First-principles data

* amorphous InGaZnO4, O atom (neighbours Ga at 1.91 Å (which has 4 O), Ga at 1.96 Å (5 O), Ga at 1.97 Å (3 O), In at 2.47 Å (6 O); 3.25 Å from the defect) at an O vacancy (charge 0; the missing O was bonded to 1 Ga and 3 Zn; nearest metals Ga at 1.5 Å, Zn at 1.5 Å, Zn at 2.6 Å, Zn at 2.7 Å and Ga at 3.6 Å): HSE06 on r²SCAN geometries (remark: such values missed their lab check; a learned potential made the glass) quadrupole coupling C_Q of ¹⁷O -2.72 MHz, field-gradient asymmetry η 0.86